Computed values

[HSE06] IrAl5 in I4/mcm, tetragonal, neutral interstitial Al (Al_{i}), 24-atom host supercell, Ir-rich regime (remark: doubtful: it includes the strain energy of another functional's geometry): E_form = 2.1 eV
[r²SCAN] RhCu2Al3(11-20) slab in P-3m1, trigonal, 8.4 Å thick film (remark: doubtful): density of electronic states g(E) within roughly 0.2 eV on either side of the Fermi level = 0.340 states/eV per atom
[r²SCAN] In5Ga2AlN8 in P3m1, neutral N vacancy (site 7 of 8), 48-atom cell, from the pure elements: E_form = 1.7 eV
[r²SCAN] Heusler VCo2Ga(110) slab, 4.0 Å thick film (remark: doubtful): density of electronic states g(E) within roughly 0.2 eV on either side of the Fermi level = 0.734 states/eV per atom, spin polarization near EF = -22.47 %, maximum local spin moment = 1.359 μB
[LDA] MgZr4InC2 in P-6m2, Sn substituting for In, 1 in 4: density of electronic states g(E) within roughly 0.4 eV on either side of the Fermi level = 0.539 states/eV per atom
[r²SCAN] Ba2Cu4AsSb3 in C222, orthorhombic, Pb-on-Sb substitution (Pb_{Sb}) (4-fold site), 1 out of 9: density of electronic states g(E) within roughly 0.4 eV on either side of the Fermi level = 0.331 states/eV per atom
[r²SCAN] HfNiP in Pnma, orthorhombic, vanadium-on-Hf substitution, 1 out of 8: cell length a = 6.229 Å, cell parameter along the b axis = 3.661 Å, unit-cell parameter c = 7.073 Å, average bond length at the dopant site (11 nearest neighbors) = 2.717 Å, relative change in volume per atom = -1.847 %
[r2SCAN+rVV10] TiSe2 in P6_3/mmc, hexagonal, 2D sheet, 3 layers thick: workfunction = 5.6 eV
[HSE06] ScO in R-3m (remark: doubtful: it includes the strain energy of another functional's geometry): formation energy = -3.0 eV atom⁻¹
[HSE06] Ga2Se2Te in I4_1md, tetragonal, Cl-on-Te substitution (Cl_{Te}), 1 out of 8 (remark: doubtful: it includes the strain energy of another functional's geometry): energy of substitution = 0.6 eV
[PET-OMAD-S (machine-learned potential)] Mg3RhPd2Ga3 in P-62m, hexagonal, neutral Rh-on-Mg antisite defect (Rh_{Mg}), supercell size: 27 atoms, reference: pure elements (remark: doubtful: it relaxed to a cell whose proportions differ from the given one's by over 8%): E_form = 0.3 eV
[r²SCAN] V2CoPd in P4/mmm: V/N = 13 Å³ per atom
[PBEsol+D3] Ga4As2PBi in P-42m, tetragonal: V/N = 24 Å³ per atom
[r²SCAN] Mg2Cd2HgS5(010) slab in Cm, monoclinic, 6.1 Å thick film: electron affinity χ = 3.7 eV
[r2SCAN+D4] MgS2(11-20) slab in R-3m, rhombohedral, 7.9 Å thick film: electron affinity χ = 3.8 eV
[HSE06] scheelite-type BaWO4, Bi-on-Ba substitution (Bi_{Ba}), 1 out of 4: theoretical largest spacing between adjacent energy levels near the Fermi level = 3.897 eV, theoretical occupied-unoccupied gap = 1.183 eV, net spin magnetic moment per cell = 1 μB, maximum local spin moment = 0.460 μB
[HSE06] Y3AgAl3Ge2(10-10) slab in P-62m, hexagonal, 18.1 Å thick film (remark: doubtful: it includes the strain energy of another functional's geometry): surface energy = 1.1 J m⁻²
[N12] CoV in Pm-3m, (110) surface, 8.1 Å film: density of electronic states g(E) within roughly 0.2 eV on either side of the Fermi level = 1.321 states/eV per atom, spin polarization near EF = 31.15 %, maximum local spin moment = 1.148 μB
[HSE06] MgZnGa2Al2O8 in Imm2, orthorhombic, neutral Ga-on-Al antisite defect (Ga_{Al}), 28 atoms/cell: mean radial shift ⟨Δr⟩ of the defect's first neighbours (negative if inward) = 0.057 Å, maximum change in position of a host atom = 0.071 Å
[HSE06] Cr in Pm-3n, (001) surface, 6.2 Å film: workfunction = 4.9 eV [observed: Cr (phase not stated): work function 4.5 eV (thermionic)]
[SOGGA] HfTi4C2N3 in R3m, rhombohedral, Sn-on-Ti substitution (Sn_{Ti}) (site 3 of 4), 1 out of 16: density of electronic states g(E) within roughly 0.4 eV on either side of the Fermi level = 0.333 states/eV per atom
[HSE06+D3(BJ)] ZrTeSe4 in P2/m, Sc substituting for Zr, 1 in 4: theoretical largest spacing between adjacent energy levels near the Fermi level = 1.222 eV, theoretical occupied-unoccupied gap = 0.000 eV
[TM] ZrWMoN2 in Cc, monoclinic: theoretical VBM–CBM gap = 0.0 eV
[PBEsol] Ti3AlN in Cmcm, orthorhombic: formation energy = -1.1 eV atom⁻¹